Computed values

formula, system, theory, remark, result
amorphous HfO2 on amorphous Al2O3, "interstitial H (charge -1; 4.7 Å into the amorphous Al2O3 from the interface; nearest its centre are H at 0.0 Å, Al at 1.8 Å and Al at 1.8 Å) in a stack", PBEsol on HSE06 geometries, atoms' shifts narrowly missed their lab check; one small model of the interface, initial-state Al 2p binding-energy shift caused by the defect (one atom 3.1 Å from the defect's centre) -0.10 eV; initial-state O 1s binding-energy shift caused by the defect (one atom 3.2 Å from the defect's centre) -0.10 eV; initial-state O 1s binding-energy shift caused by the defect (one atom 3.3 Å from the defect's centre) -0.46 eV
Al2O3 on GaN(0001), "O vacancy (charge +2; 1.1 Å into the amorphous Al2O3 from the interface at the Ga face (0001) of GaN; nearest its centre are Al at 2.3 Å, Ga at 2.4 Å and O at 2.6 Å) in a stack", PBEsol on HSE06 geometries, atoms' shifts narrowly missed their lab check; one small model of the interface; the glass has partly ordered; includes a wider rearrangement of the stack, "initial-state Al 2p binding-energy shift caused by the defect (one atom 3.5 Å from the defect's centre, the 2nd highest in value of 3 sorts there) 0.44 eV; initial-state Al 2p binding-energy shift caused by the defect (one atom 3.5 Å from the defect's centre, the highest in value of 3 sorts there) 0.94 eV; initial-state O 1s binding-energy shift caused by the defect (one atom 3.5 Å from the defect's centre) 0.86 eV; initial-state Ga 2p binding-energy shift caused by the defect (one atom 3.5 Å from the defect's centre) 0.65 eV; initial-state N 1s binding-energy shift caused by the defect (one atom 3.5 Å from the defect's centre) 0.67 eV"
bilayer of a-Al2O3 on top of a-In3GaZn2O8, "O vacancy with added H (charge +3; 0.9 Å into the amorphous In3GaZn2O8 from the interface; nearest its centre are H at 0.0 Å, O at 1.0 Å and O at 1.6 Å) in a stack", PBEsol on HSE06 geometries, atoms' shifts narrowly missed their lab check; one small model of the interface; includes a wider rearrangement of the stack; atoms move off their sites; the passivant doesn't stay bonded at the defect, "initial-state Al 2p binding-energy shift caused by the defect (one atom 2.7 Å from the defect's centre) 1.63 eV; initial-state O 1s binding-energy shift caused by the defect (one atom 2.7 Å from the defect's centre) 0.65 eV; initial-state In 3d binding-energy shift caused by the defect (one atom 2.8 Å from the defect's centre) 1.35 eV; initial-state O 1s binding-energy shift caused by the defect (one atom 2.8 Å from the defect's centre) -0.23 eV; initial-state O 1s binding-energy shift caused by the defect (one atom 3.1 Å from the defect's centre) 1.12 eV; initial-state Al 2p binding-energy shift caused by the defect (one atom 3.2 Å from the defect's centre, the lower in value of 2 sorts there) 0.23 eV"